- hexagonal FeInO₃, start: r²SCAN: G0W0@r2SCAN band gap by G0W0 from r2SCAN 2.40 eV, least direct gap within one spin by G0W0 from r2SCAN 2.41 eV, splitting of the conduction edge between the spins by G0W0 from r2SCAN 0.00 eV, splitting of the valence edge between the spins by G0W0 from r2SCAN 0.00 eV
- AgTiF₆ (P1̄), start: r²SCAN: G0W0@r2SCAN band gap by G0W0 from r2SCAN 3.52 eV, least direct gap within one spin by G0W0 from r2SCAN 3.53 eV, splitting of the conduction edge between the spins by G0W0 from r2SCAN 0.00 eV, splitting of the valence edge between the spins by G0W0 from r2SCAN 0.00 eV
- BaCoTeO₆ (P312), start: r²SCAN: G0W0@r2SCAN band gap by G0W0 from r2SCAN 2.01 eV, least direct gap within one spin by G0W0 from r2SCAN 2.01 eV, splitting of the conduction edge between the spins by G0W0 from r2SCAN 0.00 eV, splitting of the valence edge between the spins by G0W0 from r2SCAN 0.00 eV
- VO (Pmmn), start: r²SCAN: G0W0@r2SCAN band gap by G0W0 from r2SCAN 2.34 eV, least direct gap within one spin by G0W0 from r2SCAN 2.69 eV, splitting of the conduction edge between the spins by G0W0 from r2SCAN 0.00 eV, splitting of the valence edge between the spins by G0W0 from r2SCAN 0.00 eV
- V₂Si₂O₇ (P1̄), start: r²SCAN: G0W0@r2SCAN band gap by G0W0 from r2SCAN 2.60 eV, least direct gap within one spin by G0W0 from r2SCAN 2.61 eV, splitting of the conduction edge between the spins by G0W0 from r2SCAN 0.00 eV, splitting of the valence edge between the spins by G0W0 from r2SCAN 0.00 eV